First-principles data

1. Pb(111) on B-ended W2B(001) (CuAl2 structure): r²SCAN+rVV10 work of separation 1.38 J/m², work of adhesion (at most twice the metal's surface energy) 0.93 J/m², contact angle 0 degrees, spacing 2.14 Å
2. B1 ThSe(100) on top of monoclinic Y2Si2O7(110): r²SCAN+rVV10 (remark: this method failed a lab check: work of separation) work of separation 0.90 J/m²